| formula | symmetry | system | functional | remark | result |
|---|---|---|---|---|---|
| Au3Ag4Sn2 | C2/m, #12 | neutral V(Au) defect (next to 8 Ag and 4 Sn), 36-atom supercell | HSE06 | - | near-Fermi-level density of states (DOS, window half-width ≈ 0.4 eV) 0.269 states/eV per atom |
| Nb4AlC2 | Cmcm, #63 | - | r2SCAN+SOC | - | near-Fermi-level density of states (DOS, window half-width ≈ 0.4 eV) 0.402 states/eV per atom |
| Rh3NiB2 | C2/m | neutral B vacancy (6-fold site), 36-atom cell | HSE06 | - | near-Fermi-level density of states (DOS, window half-width ≈ 0.4 eV) 0.467 states/eV per atom |
| Hf3NbMn8 | R3m, #160 | neutral V(Mn) defect (site 1 of 4), 36-atom supercell | PBEsol | - | near-Fermi-level density of states (DOS, window half-width ≈ 0.4 eV) 1.264 states/eV per atom; spin polarization near the Fermi level 16.78 %; net μ_spin per cell 11.5 μ_B; maximum spin magnetic moment on a single atom 0.809 μ_B |
| Au7AgIn2Sn2 | C2/m | Sb substituting for Sn, 1 in 4 | HSE06 | doubtful | near-Fermi-level density of states (DOS, window half-width ≈ 0.4 eV) 0.283 states/eV per atom |
| Zr2Ni2GeSb | I-42d, #122 | - | PBEsol | - | near-Fermi-level density of states (DOS, window half-width ≈ 0.4 eV) 0.397 states/eV per atom |
| Ru5Ir6Co | Immm, #71 | - | r2SCAN+rVV10 | - | near-Fermi-level density of states (DOS, window half-width ≈ 0.4 eV) 0.918 states/eV per atom; spin polarization near the Fermi level -6.76 %; maximum spin magnetic moment on a single atom 1.920 μ_B |
| β-WP2 | - | - | PBEsol | - | near-Fermi-level density of states (DOS, window half-width ≈ 0.4 eV) 0.185 states/eV per atom |
| Y2HfN3 | P-3m1, #164 | Ta(Hf) defect, 1 of 4 replaced | PBEsol | - | near-Fermi-level density of states (DOS, window half-width ≈ 0.4 eV) 0.219 states/eV per atom |
| Ir4Ni | C2/m, #12 | Mn(Ir) defect, 1 of 24 replaced | HSE06 | - | near-Fermi-level density of states (DOS, window half-width ≈ 0.4 eV) 0.582 states/eV per atom; spin polarization near the Fermi level -7.13 %; net μ_spin per cell 12.59 μ_B; maximum spin magnetic moment on a single atom 3.907 μ_B |
| AgRh5Se8 | I-4m2, #119 | neutral V(Rh) defect (6-fold site), 28-atom supercell | PBEsol | - | near-Fermi-level density of states (DOS, window half-width ≈ 0.4 eV) 0.548 states/eV per atom |
| Co2Al5 | P63/mmc, #194 | Au(Al) defect (next to 6 Al and 6 Co), 1 of 20 replaced | r2SCAN | doubtful: the average over energy may be far from the value at the Fermi level itself, and can even change the other way | near-Fermi-level density of states (DOS, window half-width ≈ 0.4 eV) 0.337 states/eV per atom |
| ZrRhAl2 | P4/mmm, #123 | neutral Zr(i) defect, 32-atom supercell | PBEsol | - | near-Fermi-level density of states (DOS, window half-width ≈ 0.4 eV) 0.519 states/eV per atom |
| La2Zn3Ge | Pmm2, #25 | Cd(Zn) defect (next to 2 Ge and 1 Zn), 1 of 12 replaced | PBEsol | - | near-Fermi-level density of states (DOS, window half-width ≈ 0.4 eV) 0.830 states/eV per atom |
| Ti3MoNi4Si4 | Pm, #6 | neutral Ti(Ni) defect (site 1 of 4), 24-atom supercell | BLYP | - | near-Fermi-level density of states (DOS, window half-width ≈ 0.4 eV) 0.670 states/eV per atom |
| BaAg6In6 | C2/m, #12 | neutral Ba(In) defect (site 3 of 3), 26-atom supercell | r2SCAN+SOC | - | near-Fermi-level density of states (DOS, window half-width ≈ 0.4 eV) 0.336 states/eV per atom |
| Ti17MoSi6C6 | Amm2, #38 | - | HSE06 | - | near-Fermi-level density of states (DOS, window half-width ≈ 0.4 eV) 0.422 states/eV per atom |
| Au4In5Sn3 | R3m, #160 | Cd(In) defect (site 1 of 5), Cd doping level: 6.67% | PBEsol | - | near-Fermi-level density of states (DOS, window half-width ≈ 0.4 eV) 0.366 states/eV per atom |
| UOSe | P4/nmm | - | MS-B86bl | doubtful | near-Fermi-level density of states (DOS, window half-width ≈ 0.4 eV) 1.687 states/eV per atom; spin polarization near the Fermi level 97.41 % |
| BaPd2Al3 | P6/mmm, #191 | Cu(Pd) defect, 1 of 12 replaced | PBEsol | - | near-Fermi-level density of states (DOS, window half-width ≈ 0.4 eV) 0.603 states/eV per atom |
| Fe3Te4 | R-3 | P substituting for Te (3-fold site), 1 in 16 | PBEsol | - | near-Fermi-level density of states (DOS, window half-width ≈ 0.4 eV) 0.762 states/eV per atom; spin polarization near the Fermi level 21.84 %; net μ_spin per cell 15.42 μ_B; maximum spin magnetic moment on a single atom 1.589 μ_B |
| Sc2HfRu3 | P4/mmm, #123 | neutral Sc(Hf) defect, 24-atom supercell | HSE06 | - | near-Fermi-level density of states (DOS, window half-width ≈ 0.4 eV) 0.468 states/eV per atom |
| covellite CuS | P63/mmc, #194 | neutral V(Cu) defect (3-fold site), 36-atom supercell | HSE12s | - | near-Fermi-level density of states (DOS, window half-width ≈ 0.4 eV) 0.300 states/eV per atom |
| ZrIn6 | Fm-3m, #225 | - | TASK | - | near-Fermi-level density of states (DOS, window half-width ≈ 0.4 eV) 0.484 states/eV per atom |
| Ca2Pd3Sn2 | R3m, #160 | - | HSE12 | - | near-Fermi-level density of states (DOS, window half-width ≈ 0.4 eV) 0.399 states/eV per atom |
| Ag6ZrSnSe8 | Amm2 | - | r2SCAN | - | near-Fermi-level density of states (DOS, window half-width ≈ 0.4 eV) 0.600 states/eV per atom; mixing energy relative to Ag3SnSe4 and Ag3ZrSe4 in the I-42m structure 4.382 meV atom⁻¹ |
| La6RhTe2 | P31m, #157 | Hf(La) defect (14-fold site), 1 of 18 replaced | HSE06 | - | near-Fermi-level density of states (DOS, window half-width ≈ 0.4 eV) 0.808 states/eV per atom |
| CrRu2 | Pnma, #62 | - | LDA | - | near-Fermi-level density of states (DOS, window half-width ≈ 0.4 eV) 0.876 states/eV per atom |
| SrLa2Rh9 | R-3m, #166 | neutral V(La) defect, 36-atom supercell | PBEsol | - | near-Fermi-level density of states (DOS, window half-width ≈ 0.4 eV) 1.214 states/eV per atom |
| Ta2Cr | I4/mmm | Sb substituting for Cr, 1 in 9 | OFR2 | - | near-Fermi-level density of states (DOS, window half-width ≈ 0.4 eV) 0.894 states/eV per atom |
| Sr4MnRe3Si4 | I-42m, #121 | - | N12 | not the ground state | near-Fermi-level density of states (DOS, window half-width ≈ 0.4 eV) 0.760 states/eV per atom; spin polarization near the Fermi level -2.98 %; maximum spin magnetic moment on a single atom 2.641 μ_B; mixing energy relative to SrMnSi and SrReSi in the P4/nmm structure -9.217 meV atom⁻¹ |
| Pd6AgBi | P4/mmm | neutral N interstitial, 32-atom cell | r2SCAN+SOC | doubtful: the average over energy may be far from the value at the Fermi level itself, and can even change the other way | near-Fermi-level density of states (DOS, window half-width ≈ 0.4 eV) 0.632 states/eV per atom |